Simulation summary

hexagonal tantalum molybdenum carbide TaMo2C3 in P-6m2, #187, -1.6% strain applied along the [0001] axis by GGA-PBE → density of states within about 0.4 eV of the Fermi level 0.398 states/eV per atom, energy relative to the unstrained cell 6.690 meV/atom, uniaxial stress, positive in tension -12.53 GPa
tetragonal ordered Si0.25Ge0.75 in P-4m2, #115, (001)-plane biaxial strain: -3%, cell clamped out of plane by GFN1-xTB (tight binding) → energy relative to the unstrained cell 24.20 meV/atom, mean in-plane stress, positive in tension -5.865 GPa
niobium tungsten selenide NbWSe4, freestanding sheet, isotropic in-plane strain of +1.5% by GGA-PBE → work function 5.4 eV
LiAu2CuSe2 in P-6m2 by PET-OMAD-S (machine-learned potential) (remark: without LO-TO splitting) → highest zone-center phonon frequency 295 cm⁻¹
rock salt strontium sulfide in Fm-3m, #225 by GGA-PBEsol → mean electronic relative permittivity 4.869, long-wavelength refractive index (mean over directions) 2.207, birefringence (extraordinary less ordinary index) 0.000 [measured: electronic permittivity 4.36 (rock-salt), refractive index 2.107 (at 589 nm, 298 K)]
orthorhombic ordered Hf0.5Ti0.5O2 in Pmmm, #47, +1.5% strain applied along the [010] axis by r2SCAN meta-GGA → lattice constant a 3.083 Å, lattice constant b 6.749 Å, lattice constant c 6.692 Å, density 6.924 g/cm³, mean distance to the nearest neighbour 2.008 Å, shortest distance from O to its first shell of neighbours 1.991 Å [measured: unstrained Hf0.5Ti0.5O2 (Pbcn): density 7.21 g/cm³]
Nb2S5 in C2/m by DFT-LDA (remark: doubtful: it includes the strain energy of another functional's geometry) → formation energy -0.7 eV per atom
trigonal SrAlSiH in P3m1, #156 by r2SCAN meta-GGA → elastic constant C33 72.11 GPa, elastic constant C44 42.78 GPa, Poisson's ratio (Hill average) 0.186, longitudinal speed of sound in a polycrystal 6.091 km/s, transverse speed of sound in a polycrystal 3.783 km/s, elastic Debye temperature 464.2 K